According to r2SCAN, Si-site K (K(Si)) in 4H-carborundum (substitutional site 2a, coordination number 4 with C ligands, mean bond length at the site 1.88 Å) has a minimum K–C interatomic distance in charge state -1 of 2.31 Å, a K displacement from the ideal lattice site, charge state -1 of 0.16 Å, a minimum K–C interatomic distance in charge state -2 of 2.27 Å, a K displacement from the ideal lattice site, charge state -2 of 0.17 Å, a minimum K–C interatomic distance in charge state -3 of 2.35 Å and a K displacement from the ideal lattice site, charge state -3 of 0.02 Å. At the HSE06 level, the K interstitial (Kᵢ) in diamond (carbon) (remark: this charge state isn't settled) shows a minimum K–C interatomic distance in charge state -1 of 1.85 Å and a minimum K–C interatomic distance in charge state -2 of 1.88 Å.